First-principles data

| Formula | Symmetry | Case | Theory | Remark | Binding energy of the lowest Q = 0 exciton [eV] | Optical gap (lowest bright exciton) [eV] | n(589 nm) with excitonic effects |
|---|---|---|---|---|---|---|---|
| rhombohedral LuInB2O6 | R-3, rhombohedral | constrained to the LuGaB2O6 lattice | HSE06+BSE | doubtful | 1.587 | 5.640 | 1.907 |